Calculated properties

AsTi2 (I4/mmm, no. 139) by HISS (remark: without LO-TO splitting) => maximum zone-center phonon frequency (no LO-TO splitting) 411 cm^-1
As2BaCuSr (Cmc21, no. 36), +3% shear strain between [001] and [010] by r2SCAN (remark: doubtful: it relaxed to a cell whose proportions differ from the given one's by over 8%; without LO-TO splitting) => maximum zone-center phonon frequency (no LO-TO splitting) 225 cm^-1